Calculated properties

ZrNi4P2 (zirconium nickel phosphide) (space group P4_2/mnm), (0 0 1) facet, 8.9 Å film / GGA-PBEsol / work function: 4.57 eV
ScRu4Sn6 (space group I-42m), (001) surface, 14.6 Å film / GGA-PBEsol / work function: 4.66 eV